PBE run on Hf3CrN4 in No. 221 finished: DOS within ~0.2 eV of E_F = 0.301 states/eV per atom, spin polarisation near the Fermi level = 15.38 %, modulus of rigidity (Hill average) = 158.9 GPa, VRH-averaged elastic modulus E = 393.8 GPa, single-crystal elastic constant C11 = 534.0 GPa, single-crystal elastic constant C12 = 110.3 GPa
rev-vdW-DF2 run on LiAuTaCl6 in No. 146, ε_[1-100] = -1%, uniaxial (remark: doubtful: the average over energy may be far from the value at the Fermi level itself, and can even change the other way) finished: DOS within ~0.2 eV of E_F = 0.627 states/eV per atom